[RPBE//r2SCAN+rVV10] otherwise H-covered Si(001)-2×1, reaction Si2H6(g) → SiH3* + SiH3* (dissociative adsorption) at neighbouring atoms of two dimers in one row (bare Si and bare Si), 2.36 nm² cell (remark: not checked against measurements): pre-reaction adsorption energy, negative when bound = 0.24 eV, reaction energy from separated reactants to product = -2.09 eV
[rev-vdW-DF2//r2SCAN+rVV10] α-quartz SiO2(0001) with 9.7 F per nm², etch step (*O)2SiF2 + ClF3(g) → (*O)SiF3 + *OClF2 (ClF3 breaking the Si-O back bond), 1.44 nm² cell (remark: not checked against measurements): binding energy of the reactant on the surface before reaction (negative if bound) = -0.23 eV